Simulation summary

Within MS2, the neutral S vacancy (V_S) in H3SBr (No. 160) (pure-element reservoirs, 35-atom supercell) (remark: doubtful: it includes the strain energy of another functional's geometry) is found to have a formation enthalpy of 1.23 eV.

Within hybrid DFT (HSE06), CsRb4Br5 (Immm) is found to have an E_f of -1.94 eV/atom.

Pb substituting for Ga in Ta2GaC MAX phase (P63/mmc) (1 in 8) was studied in hybrid DFT (HSE06), where its density of electronic states g(E) within roughly 0.4 eV on either side of the Fermi level equals 0.305 states/eV per atom.

Within DFT (r2SCAN), the (100) surface of InAlAsSb (Pmmn) (7.5 Å film) is found to have a vacuum work function of 4.28 eV.